Computed values

compound	method	remark	reaction energy (each species adsorbed separately) [eV]
reaction Hf(NH3)CpCl* → HfCpCl* + NH3* on Hf/N-terminated HfN(100)	rev-vdW-DF2	this method puts whole depositions too far uphill	-0.64